First-principles data

bare (0001) surface of α-Al$_2$O$_3$, Cl atom (bonded to Ti, and to Al of the surface; Cl-Ti 2.66 Å, Cl-surface Al 2.21 Å; one of 2 alike) of intact adsorbed TiCl4, adsorbate coverage of 0.73 per nm²; r2SCAN on r2SCAN+rVV10 geometries (remark: partly dissociated, with a bond stretched by over 18%); ground-state QTAIM charge of Cl: -0.72 e; Bader charge of Cl with the core hole (hole charge included): 0.00 e; increase in the adsorbate's Bader electron population with the core hole (an overestimate of the charge transfer): 0.22; max–min spread in initial-state Cl 2p3/2 chemical shifts among like atoms: 0.08 eV
bare (0001)-oriented ruthenium surface, Cl atom (in Cl3W; bonded to W) of the adsorbed product of the step WCl4* → WCl3* + Cl* (earlier: WCl5 dissociates at its bond to Cl), adsorbate coverage of 0.99 per nm²; r2SCAN on r2SCAN+rVV10 geometries (remark: the product may have lower forms); ground-state QTAIM charge of Cl: -0.55 e; Bader charge of Cl with the core hole (hole charge included): 0.01 e; increase in the adsorbate's Bader electron population with the core hole (an overestimate of the charge transfer): 0.88
Si(100)-(2×1):H,NH$_2$ with one of each on every dimer and all NH$_2$ along the same edge of the row, Cl atom (bonded to Si of the surface) of reacted ClF3 (split into Cl (on Si) and 3 × F (on Si)), adsorbate coverage of 0.85 per nm²; r2SCAN on r2SCAN+rVV10 geometries (remark: other products may be lower); ground-state QTAIM charge of Cl: -0.76 e; Bader charge of Cl with the core hole (hole charge included): 0.01 e; increase in the adsorbate's Bader electron population with the core hole (an overestimate of the charge transfer): 0.22
(101)-oriented α-cristobalite SiO$_2$ with surface concentrations of 2.4 × 10¹⁴ OSi(CH3)3/cm² and 2.4 × 10¹⁴ OH/cm², Cl atom (bonded to Al) of intact adsorbed AlMe2Cl, adsorbate coverage of 0.61 per nm²; r2SCAN on r2SCAN+rVV10 geometries (remark: one of several forms of this termination); ground-state QTAIM charge of Cl: -0.82 e; Bader charge of Cl with the core hole (hole charge included): -0.02 e; increase in the adsorbate's Bader electron population with the core hole (an overestimate of the charge transfer): 0.12